Task: estimate the rev-vdW-DF2 result for adsorbed pyridine on a clean TaC(100) surface (molecularly adsorbed at 0.78 per nm²) (remark: the same calculation in r2SCAN+rVV10 missed its lab check).
Answer: adsorption energy, negative when adsorption is favourable -1.30 eV

Task: estimate the PBEsol ΔSCF on r2SCAN geometries result for a pair made of a nitrogen-on-oxygen substitution and a hafnium-on-lanthanum substitution in A-La2O3 (charge 0, on the O site with 4 La at 2.37 to 2.45 Å, atom: O with 1 Hf at 2.02 Å and 3 La at 2.47 to 2.65 Å, 2.0 Å from the defect) (remark: such values missed their lab check).
Answer: O 1s XPS chemical shift vs. the equivalent site in the defect-free crystal 0.47 eV and O 1s binding energy minus its site-averaged value in the defect-free lattice 0.60 eV

Q: What does HSE06 + one-dimensional multiphonon theory give for a pair made of an oxygen vacancy and a scandium-on-hafnium substitution in baddeleyite-type HfO2 (at the O site with 3 Hf neighbors (average distance 2.08 Å), spin moment 1 μB in the +2 charge state and 0 μB in the +1 charge state) (remark: the host also self-traps holes; from an extrapolated curve; such values missed their lab check badly, and real capture can be far faster)?
A: The direct multiphonon hole capture cross-section at room temperature, charge state +1 is 7.8e-20 cm², the direct multiphonon hole capture cross-section at 150 K, charge state +1 is 2.3e-22 cm², the direct multiphonon hole capture cross-section at 450 K, charge state +1 is 1.1e-18 cm², the hole trapping coefficient at room temperature via direct multiphonon emission, trap charge state +1 prior to capture is 5.1e-13 cm³/s and the activation energy of the hole capture cross section near 300 K for charge state +1 is 0.19 eV.

Q: What does r2SCAN give for a pair made of a germanium-on-gallium substitution and a carbon-on-oxygen substitution in β-Ga2O3 (#12) (ground-state structure at each charge state q) (remark: not checked against measurements)?
A: The relaxation volume for q = -1, E_F at the VBM is 8.0 Å3, the relaxation volume ΔV_rel of the -1 charge state, Fermi energy at the conduction band edge is 0.8 Å3, the dΔE_f/dε for (001) in-plane biaxial strain (positive in tension), q = -1, ε_F = 0 at the VBM is -144 meV/% and the dE_f/dε (uniaxial stress ∥ [100], tensile ε > 0, q = -1, E_F = E_VBM) is -65 meV/%.

Q: What does r2SCAN on HSE06 geometries give for a bismuth-on-tin substitution in rutile SnO2 (#136) (charge 0, spin 1/2, about D2h symmetry, nucleus: Sn with 6 O at 2.04 to 2.07 Å, 3.76 Å from the atom with the most spin, mean of 4 alike) (remark: the isotropic part lacks core polarization)?
A: The Fermi contact term of the ¹¹⁹Sn hyperfine interaction is -179 MHz and the anisotropic ¹¹⁹Sn hyperfine coupling constant b (A∥ = a + 2b) is -2.42 MHz.

Task: estimate the ωB97X-D3(BJ) result for an intermediate in the insertion reaction TiI4 + GeH2 → Ti(GeH2I)I3 in the gas phase (total spin 0, having both the existing and the new bonds).
Answer: relative entropy at 298 K and 1 bar (vs. separated reactants) -149.1 J/(mol K), internuclear distance R(I–Ge) of the additional bond between the two reactant fragments 2.76 Å, Mayer bond order (MBO) of the additional I–Ge bond linking the reactants 0.47 and Σq_Hirshfeld (atoms of reactant 1) -0.15 e

Q: What does LAK on r2SCAN geometries give for Ti-doped 3C-SiC (F-43m) with 3.12% of the Si sites substituted (1.5×10²¹ cm⁻³) (neutral dopants in a periodic supercell, undoped r2SCAN lattice parameters, without SOC) (remark: not checked against measurements)?
A: The host-band free-carrier count per dopant is 0.00.

Q: What does r2SCAN-D4/SMD//B3LYP-D4 with 12 explicit outer waters give for the ionization equilibrium [Bi(C2H5O7P2)(H2O)4] + H2O ⇌ H⁺ + [Bi(C2H5O7P2)(OH)(H2O)4]⁻ in water (ligand, in any protonation state: 1-hydroxyethane-1,1-diphosphonate) (remark: the same calculation in ωB97M-V/SMD missed its lab check; the method's mean absolute error on like measurements is 2.6 log units)?
A: The dissociation constant (pKa, 25 °C) is 4.5.

Task: estimate the TASK on r2SCAN geometries result for InGaZnO4 in the R3m structure with 11.1% Mn occupancy of the Ga positions (dopant density 1.4×10²¹ cm⁻³) (ordered uncharged dopants in a crystal with separate gallium and zinc layers, r2SCAN-optimized lattice of the undoped material, spin-orbit effects ignored) (remark: not checked against measurements).
Answer: theoretical first moment of the majority-spin Mn d-derived in-gap band, measured from the VBM 2.04 eV, theoretical bottom of the majority-spin Mn d level in the gap, above the valence band edge 1.99 eV, theoretical E_top of the majority-spin Mn d gap level − E_VBM 2.06 eV, majority-spin in-gap Mn d level occupation 0.0 % and Mn-projected weight of the spin-majority Mn d gap state 58 %

Q: What does HSE06-D3(BJ) give for the band of the O-H stretch of hydrogen-bonded OH bonded to Hf and Si (one mode per cell) at the reacting site before the step O-HfBr3* + H2S → O-HfBr2(SH)* + HBr (earlier: HfBr4 binds at O-H and loses Br as HBr) on α-cristobalite SiO2(101) surface with 4.9 single silanol groups per nm² (cell covering 1.6 square nanometres) (remark: not checked against measurements)?
A: The infrared intensity per cell for polarization perpendicular to the surface is 0.0 km/mol.

Q: What does r2SCAN+rVV10//rev-vdW-DF2 give for η2-CuAl(001) (Al/Cu-terminated, axes b < c < a) with a CN adlayer (1.23 nm² of surface per periodic cell) (remark: not checked against measurements; the surface itself rearranges; may be far too high, as forms that rebuild the surface were set aside)?
A: The adsorbate formation energy, averaged over all adsorbates at 9.7/nm², with respect to CH4(g), NH3(g) and H2(g) is 2.89 eV.

Q: What does PBEsol give for the band of the Al-N stretch of NH2 bonded to Al (mixed with the rock of NH2 bonded to Al; motion of the slab's own bonds; 5 modes per cell) at the reacting site after the step N-H* + MoO2Cl2 → N-MoO2Cl* + HCl on AlN(10-10) surface with each top-layer Al capped by one NH2 and each top-layer N by one H (cell covering 0.9 square nanometres) (remark: not checked against measurements; the product may have lower forms)?
A: The infrared intensity per cell for polarization perpendicular to the surface is 45 km/mol.

Task: estimate the LAK on r2SCAN geometries result for a Ga atom (bonded to 4 O; to 5 O without the defect; 2.36 Å from the defect) at an O vacancy with one H 3.0 Å away (charge +1; as H on metal; the missing O was bonded to 2 In and 2 Ga; the metals nearest to the vacant site are In at 2.2 Å, Ga at 2.4 Å, Ga at 2.4 Å, In at 2.8 Å and Ga at 3.4 Å) in amorphous indium gallium oxide with an atomic In:Ga ratio of 1:1 (remark: such values missed their lab check; a learned potential made the glass).
Answer: ⁷¹Ga QCC (C_Q) -17.7 MHz

Q: What does HISS give for an O vacancy near the interface of nitrided SiO2 on the polar faces of 4H-SiC (5.6 Å into the amorphous SiO2 from interface 1, the Si face, (0001), of 4H-SiC against nitrided SiO2, total charge 0, reaction: Si-Si + H2O → Si-OH + H-Si) (remark: one path at one site in one model; may include a change elsewhere in the stack; not checked against measurements)?
A: The ΔE‡ (forward) is 1.17 eV, the reverse activation energy is 3.66 eV and the reaction energy, ΔE is -2.49 eV.

Q: What does rev-vdW-DF2//r2SCAN+rVV10 give for WCl5 on hydroxylated bixbyite Y2O3(111) with 3.1 bridging OH per nm² (coverage 0.52 per nm², reacted: split into WCl4 (on O and Y) and Cl (on Y), 1 W-Cl bond opened) (remark: not checked against measurements; other products may be lower)?
A: The energy of reactive adsorption from the gas phase, negative for exothermic adsorption is -4.35 eV.

Task: estimate the r2SCAN on r2SCAN+rVV10 geometries result for a Cl atom (bonded to Cl) of intact adsorbed Cl2 on amorphous Al2O3 with 7.2 F per nm² (coverage 0.90 per nm²) (remark: one small patch, and a learned potential made the glass; the surface is metastable, as it has a lower form; less sure, as electrons probably drifted into a level that the hole pulls down).
Answer: final-state Bader charge of Cl, including the core-hole charge 0.47 e and ΔN_Bader of the adsorbate (core-hole state minus ground state, overestimates charge transfer) 0.42